| Compound | System | Method | Remark | Result |
|---|---|---|---|---|
| amorphous In-Ga-Zn oxide (In:Ga:Zn = 4:1:1) | O atom (bonded to 3 In and 1 Ga; to 2 In and 1 Ga without the defect; 3.09 Å from the defect) at interstitial H (charge +1; as a hydroxyl; nearest metals Zn at 2.3 Å, In at 2.6 Å, Ga at 2.7 Å, In at 2.7 Å and In at 2.9 Å) | r2SCAN | not checked against measurements; a learned potential made the glass; includes a lasting rearrangement of the glass; without the cell's charged background, about 0.2 eV higher per unit of positive charge; with the core hole its sign may differ | ΔEB(O 1s, initial state) with respect to the pristine-film O average -0.12 eV; initial-state oxygen 1s core-electron binding energy minus that of the same atom without the defect -0.15 eV |
| free-standing (001) slab of tetragonal (P42/nmc) ZrO₂ with 6 cation layers | Miller indices refer to a 3.6 × 3.6 × 5.2 Å cell, 1 O per 26 Å² cell on each surface replaced by 2 F each | r2SCAN+rVV10 | not checked against measurements; the film left that phase as it relaxed, and what it became depends on the search | half the slab's total excess 2D stress along the 5.08 Å lattice vector (tensile positive) -0.27 N/m; excess stress per surface transverse to the 5.08 Å cell edge (positive values tensile) 1.06 N/m; magnitude of the excess shear stress per face along the 5.08 Å cell edge 1.61 N/m |